{"formula": "MoZnInF6", "sg": "P312, #149", "xc": "DFT-PBEsol", "net spin moment [μB per atom]": 0.33}
{"formula": "SnGe3Si10", "sg": "R3m, #160", "case": "In_Ge center (site 2 of 3), 1 out of 9", "xc": "SOGGA", "average DOS within approximately ±0.4 eV of the Fermi level [states/eV per atom]": 0.095}
{"formula": "MgPb3S4", "sg": "R-3m", "xc": "OFR2", "calculated minimum vertical band gap [eV]": 0.824}
{"formula": "Mg3La4Ag", "sg": "P4/mmm, #123", "case": "v_La[0] center (14-fold site), 32-atom supercell", "xc": "DFT-PBEsol", "average DOS within approximately ±0.4 eV of the Fermi level [states/eV per atom]": 1.048}
{"formula": "Mn3P", "sg": "Cmcm, #63", "xc": "PET-OMat-S (machine-learned potential)", "remark": "not the ground state", "formation energy per atom [eV atom⁻¹]": -0.40}
{"formula": "Ag2GeS2Te", "sg": "Cmc21, #36", "xc": "DFT (r2SCAN)", "CBM effective mass [mₑ]": 0.13}
{"formula": "Ti2MnIn", "sg": "P4/mmm, #123", "case": "(110)-oriented surface, film thickness 4.3 Å", "xc": "WC", "average DOS within approximately ±0.2 eV of the Fermi level [states/eV per atom]": 0.939}
{"formula": "TaNbMoAl9", "sg": "Fmm2", "case": "Fe substituting for Al (next to 8 Al, 2 Nb and 2 Ta), 1 in 27", "xc": "hybrid DFT (HSE06)", "average DOS within approximately ±0.4 eV of the Fermi level [states/eV per atom]": 0.126, "spin polarization P close to the Fermi level [%]": -20.67, "total spin moment per cell [Bohr magnetons]": 2.929, "maximum atom-resolved spin moment [Bohr magnetons]": 2.893}
{"formula": "La2Pt3HfGe4", "sg": "C222, #21", "case": "Si_Ge center (site 1 of 3), 1 out of 12", "xc": "PET-OMat-S (machine-learned potential)", "ΔE_sub [eV]": -0.39}
{"formula": "Ti3Ir2Pd", "sg": "P4/mmm, #123", "xc": "DFT-PBEsol", "formation energy per atom [eV atom⁻¹]": -0.76}
{"formula": "BaTi4O6", "sg": "P4/mmm", "case": "neutral O vacancy (4-fold site), 33-atom cell, from the pure elements", "xc": "r2SCAN+D3(BJ)-ATM", "E_form [eV]": 7.11}
{"formula": "Sn2Ge5", "sg": "P-1, #2", "xc": "DFT (r2SCAN)", "unit-cell edge length a [Å]": 4.188, "unit-cell edge length b [Å]": 5.943, "c-axis lattice parameter [Å]": 15.13}
{"formula": "Ca2Ni3GaSi4", "sg": "P-4m2, #115", "case": "Sc_Ca center, 1 out of 8", "xc": "PET-MAD-S 1.6 (machine-learned potential)", "ΔE_sub [eV]": -0.61}
{"formula": "Mg4Rh2IrAu", "sg": "C2/m, #12", "xc": "DFT (r2SCAN)", "average DOS within approximately ±0.4 eV of the Fermi level [states/eV per atom]": 0.346}
{"formula": "CuCoS2", "sg": "R-3m, #166", "xc": "DFT (r2SCAN)", "atomic volume [Å³ per atom]": 16.0}
{"formula": "Au2ZnAl2", "sg": "Pmmn, #59", "case": "(010)-oriented surface, film thickness 10.8 Å", "xc": "r2SCAN+rVV10+SOC", "work function φ [eV]": 4.71}